DFT results

Compound & Symmetry & Case & Functional & Result \\
\hline
NbOI$_{3}$ & C2, #5 & Br substituting for I (Br$_{I}$) (site 3 of 3), 5.56% Br & mBEEF & calculated largest gap near E$_{F}$ 1.125 eV; calculated HOMO-LUMO gap 1.125 eV \\
YNi4Ga2Al & R-3m & (10-10) surface, 4.6 Å film & r²SCAN & E$_{vac}$ − E$_{F}$ 4.04 eV \\
Sc$_{6}$InN$_{7}$ & I4/mmm, #139 & - & PBEsol & formation energy from the elements -1.73 eV/atom \\
SiSSe & Cmmm, #65 & As substituting for Se (As$_{Se}$), 1 in 16 & rVV10 & calculated largest gap near E$_{F}$ 1.029 eV; calculated HOMO-LUMO gap 0.586 eV \\